First-principles data

With HISS, we obtain for HgZn4S2Te3 (R3m) a theoretical largest energy gap near the Fermi level of 0.553 eV and a theoretical HOMO-LUMO gap of 0.553 eV.
With HSE, we obtain for MgSO₄(110) (I4₁/amd) (4.7 Å thick) an ionization potential of 9.22 eV.
Calculations on BaMg₅Au₂(010) (Immm) (12.4 Å thick) with GGA-PBEsol yield a theoretical band gap E_g of 0.00 eV.
Calculations on Sc₃Pd₇(100) (C2/m) (14.1 Å thick) with r²SCAN yield a density of states within about 0.2 eV of the Fermi energy of 0.373 states/eV per atom.
Calculations on Al₃Ga₃PAs₂Sb₃ (Cm) with GGA-PBEsol yield a theoretical band gap E_g of 0.19 eV.
Calculations on an aluminum dopant on a carbon site (site 1 of 2) in SrZnC₂N₄ (P2₁/m) (1-in-8 replacement) with HSE (remark: doubtful: a missing or small moment may come from starting with too little spin, or none) yield an energy of substitution of 4.02 eV.
With r²SCAN, we obtain for Ba₂IrMnO₆ (Fm-3m) (remark: doubtful) a density of states within about 0.4 eV of the Fermi energy of 0.393 states/eV per atom and a spin polarization around the Fermi energy of -22.11 %.
Calculations on BaAg₂BSe₄(100) (I-42m) (17.0 Å thick) with DFT-LDA yield a work function φ of 5.28 eV.